SrInBi [#194]; PET-OMAD-S (machine-learned potential); average volume per atom 31.9 Å³ per atom